Computed values

- Mg1 Pd5 Sn1 [P4/mmm, no. 123]: hybrid DFT (HSE06) D(E) averaged from about 0.2 eV below to about 0.2 eV above E_F 0.365 states/eV per atom
- Au2 Ba1 Mg2 [I4/mmm, no. 139]: SCAN D(E) averaged from about 0.2 eV below to about 0.2 eV above E_F 0.433 states/eV per atom
- Ba3In2Ge4 [C2/m]: hybrid DFT (HSE06) D(E) averaged from about 0.2 eV below to about 0.2 eV above E_F 0.069 states/eV per atom
- Pt1 Si4 [Ccce, no. 68], under 2.5 GPa: WC D(E) averaged from about 0.2 eV below to about 0.2 eV above E_F 0.114 states/eV per atom